{"compound": "Al(acac)Cl adsorbed on Al-terminated RuAl(100)", "system": "acac: acetylacetonate", "method": "rev-vdW-DF2", "remark": "this method missed its lab check", "formation energy E_f with respect to solid aluminum and gaseous CH4, H2O, HCl and H2 [eV]": 0.10}
{"compound": "P21/m AuAl(010) roughened by 0.5 monolayer of its own atoms on random lattice sites", "system": "mean of 2 samples, 160 Å² surface cell, cell with β = 92°", "method": "PBEsol + Boltzmann transport", "remark": "the same calculation in r2SCAN missed its lab check on pure metals; a wider cell would probably scatter more", "1 − p, with p the Fuchs specularity parameter (0 for specular reflection)": 0.719, "one surface's contribution to (ρ − ρ_0)d in a thick film, averaged over all current directions [μΩ cm nm]": 14.44, "one surface's contribution to (ρ − ρ_0)d in a thick film with current along [100] [μΩ cm nm]": 18.27, "added resistivity times thickness per surface of a thick film (current perpendicular to [100]) [μΩ cm nm]": 10.58}